First-principles data

When Zr2HSe (P4/nmm) is calculated with r2SCAN+rVV10, the mass per unit volume is 6.59 g/cm3, the energy relative to the most stable decomposition products is 74 meV per atom, the E_coh is 5.23 eV per atom and the DOS at E_F is 0.31 per eV per atom.

We ran r2SCAN+U on orthorhombic iron(III) arsenate (No. 63) and found that its bulk modulus is 97 GPa.

We ran BEEF-vdW on cubic ZrTaOs2 (No. 225) (compare: mixture) and found that its DFT formation energy E_form (BEEF-vdW) is -0.383 eV per atom, its BEEF-vdW ensemble standard deviation of the formation energy is 0.077 eV per atom, its ensemble error estimate for the energy with respect to the mixture of competing phases is 15 meV per atom and its fraction of ensemble samples in which its formation from the competing phases is energetically favourable is 0.00 %.

We ran HSE06+D3 on triclinic BiHgF8 (No. 2) and found that its formation energy per atom is -1.53 eV per atom.

We ran r2SCAN+rVV10 on the (10-11) facet of hexagonal CsXe34I (No. 187) and found that its surface energy per unit area is 0.08 J m-2.

When rhombohedral Ti2CSb (No. 166) is calculated with r²SCAN, the mass per unit volume is 6.26 g/cm3, the energy relative to the most stable decomposition products is 54 meV per atom, the E_coh is 5.60 eV per atom and the DOS at E_F is 0.76 per eV per atom.

When cubic Hg2Ir2O7 (No. 227) is calculated with r²SCAN, the mean atomic volume is 12.1 Å^3/atom.

We ran r2SCANh on monoclinic Y11AuGa20O48 (No. 5) and found that its total magnetic moment per atom is 0.00 μB per atom.